At the optB88-vdW//rev-vdW-DF2 level, NH2NH adsorbed on Ru(10-11) (remark: the same calculation in rev-vdW-DF2 missed its lab check) shows a formation energy (reference species: NH<sub>3</sub>(g), H<sub>2</sub>(g)) of -0.11 eV. According to HSE06, H_i in a-InGaZnO<sub>4</sub> (quench rate 3 K/ps) (averaged over 3 sites with the hydroxyl O coordinated by 1 In and 1 Ga, E<sub>F</sub> at the CBM, referenced to ½H<sub>2</sub>) (remark: a learned potential made the glass; not checked against measurements) has a formation energy of the defect in the +1 charge state of -0.74 eV. At the RPBE//rev-vdW-DF2 level, Mo(C<sub>2</sub>H<sub>5</sub>)F<sub>4</sub>* on Mo(110) (remark: the same calculation in rev-vdW-DF2 missed its lab check; some starts fell apart, so it may be short-lived) shows a formation energy ΔE<sub>f</sub> with respect to solid molybdenum and gaseous CH<sub>4</sub>, HF and H<sub>2</sub> of -0.77 eV.